PBEsol ΔSCF on r²SCAN+rVV10 geometries predicts that a surface Mo atom (bonded to 10 Mo, and to 2 C of the adsorbate; level with the adsorbate-free surface's top heavy atom) beside intact adsorbed hexafluorobutadiene on clean Mo(110) (adsorbed at an areal density of 0.89/nm²) (remark: its lab check passed, but had no case like this; at best metastable, as a reacted form is lower) has a Mo 3d5/2 BE (vs. EF, one-point calibration to experiment) of 227.56 eV and a Mo 3d5/2 binding energy shift relative to the substrate peak of -0.34 eV.